{"compound": "Rb2K2IrO4", "space_group": "No. 12", "method": "r2SCAN meta-GGA", "electron mass (at 6° from the normal to the ab plane) [m_e]": 4.0, "electron mass (at 6° from a) [m_e]": 22, "electron mass (along b) [m_e]": 37}
{"compound": "BeCdGe2As4", "space_group": "No. 82", "method": "r2SCAN meta-GGA", "electron mass (in the ab plane) [m_e]": 0.22, "electron mass (along c) [m_e]": 0.28}
{"compound": "YMnCl6", "space_group": "No. 5", "method": "r²SCAN+U+rVV10", "electron mass (at 6° from [101]) [m_e]": 2.2, "electron mass (along b) [m_e]": 3.5, "electron mass (at 4° from [10−1]) [m_e]": 4.8}
{"compound": "MgHgTe2", "space_group": "P3m1", "method": "r²SCAN+rVV10", "electron mass (in the ab plane) [m_e]": 0.29, "electron mass (along c) [m_e]": 0.40}
{"compound": "RbLuTe2", "space_group": "No. 194", "method": "r²SCAN+rVV10", "electron mass (in the ab plane) [m_e]": 0.41, "electron mass (along c) [m_e]": 0.66}
{"compound": "Gd2TiO5", "space_group": "No. 14", "method": "r2SCAN meta-GGA", "electron mass (at 21° from [101]) [m_e]": 2.1, "electron mass (at 3° from [10−1]) [m_e]": 3.6, "electron mass (along b) [m_e]": 6.6}
{"compound": "SbPO2F6", "space_group": "P-1", "method": "r²SCAN+rVV10", "electron mass (at 16° from [1−1−1]) [m_e]": 0.91, "electron mass (at 22° from [11−1]) [m_e]": 1.0, "electron mass (at 13° from [101]) [m_e]": 1.0}
{"compound": "Cs3RbZn2Sn2", "space_group": "No. 6", "method": "r2SCAN meta-GGA", "electron mass (at 14° from a) [m_e]": 0.65, "electron mass (along b) [m_e]": 1.0, "electron mass (at 14° from the normal to the ab plane) [m_e]": 1.3}
{"compound": "K2NaH2Cl", "space_group": "P4/mmm", "method": "r2SCAN meta-GGA", "electron mass (in the ab plane) [m_e]": 0.56, "electron mass (along c) [m_e]": 0.38}
{"compound": "CsRb3Cd2Pb2", "space_group": "No. 6", "method": "r2SCAN meta-GGA", "electron mass (along b) [m_e]": 0.33, "electron mass (at 5° from [10−1]) [m_e]": 0.43, "electron mass (at 7° from [101]) [m_e]": 0.94}
{"compound": "CrWF6", "space_group": "No. 148", "method": "r²SCAN+U", "electron mass (in the ab plane) [m_e]": 2.6, "electron mass (along c) [m_e]": 2.3}
{"compound": "LiGe2O2(AsO4)", "space_group": "C2/c", "method": "r2SCAN meta-GGA", "electron mass (at 10° from c) [m_e]": 0.66, "electron mass (along b) [m_e]": 0.82, "electron mass (at 10° from the normal to the bc plane) [m_e]": 9.2}